Calculated properties

r2SCAN ΔSCF on r2SCAN+rVV10 geometries gives a surface Ni atom (bonded to 4 Si, and to 2 C of the adsorbate; 0.2 Å above the adsorbate-free surface's top heavy atom) beside intact adsorbed MgCp2 on clean NiSi(010) (Pnma setting, b the shortest axis) (coverage 0.89 × 10¹⁴ cm⁻²) (remark: its lab check passed, but had no case like this; the thin slab distorts; the surface is metastable, as it has a lower form; partly dissociated, with a bond stretched by over 18%; at best metastable, as a reacted form is lower) a ΔBE(Ni 2p3/2) vs. the substrate peak of -0.69 eV, a Ni 2p3/2 core-level shift excluding final-state screening, relative to the same line of the substrate of -0.71 eV and a core-hole screening contribution to the Ni 2p3/2 BE shift relative to the substrate signal of 0.02 eV.